Computed values

We ran DFT-r2SCAN on MgIn12Sn3 [P4/mmm] and found that its unscreened Drude ħω_p is 7.60 eV, its lowest principal unscreened plasma frequency is 6.89 eV, its lowest-energy plasmon is 11.52 eV, its plasmonic quality factor −ε<sub>1</sub>/ε<sub>2</sub> at 633 nm is 2.2, its solar-weighted absorptance of an optically thick sample is 11 % and its visible light transmittance of a 10 nm film is 13 %.
We ran DFT-r2SCAN on Ca2Ag3Al5 [Ibam] and found that its unscreened Drude ħω_p is 4.79 eV, its lowest principal unscreened plasma frequency is 4.66 eV, its lowest-energy plasmon is 11.97 eV, its plasmonic quality factor −ε<sub>1</sub>/ε<sub>2</sub> at 633 nm is 0.65, its solar-weighted absorptance of an optically thick sample is 32 % and its visible light transmittance of a 10 nm film is 36 %.
We ran DFT-r2SCAN on Ga<sub>4</sub>AuCa<sub>5</sub> [P4/mmm] and found that its unscreened Drude ħω_p is 5.82 eV, its lowest principal unscreened plasma frequency is 5.11 eV, its lowest-energy plasmon is 11.31 eV, its plasmonic quality factor −ε<sub>1</sub>/ε<sub>2</sub> at 633 nm is 1.2, its solar-weighted absorptance of an optically thick sample is 29 % and its visible light transmittance of a 10 nm film is 43 %.
We ran DFT-r2SCAN on In<sub>5</sub>Pd<sub>4</sub>Ba<sub>2</sub> [Fmmm] and found that its unscreened Drude ħω_p is 3.93 eV, its lowest principal unscreened plasma frequency is 3.50 eV, its lowest-energy plasmon is 10.43 eV, its plasmonic quality factor −ε<sub>1</sub>/ε<sub>2</sub> at 633 nm is 1.0, its solar-weighted absorptance of an optically thick sample is 36 % and its visible light transmittance of a 10 nm film is 46 %.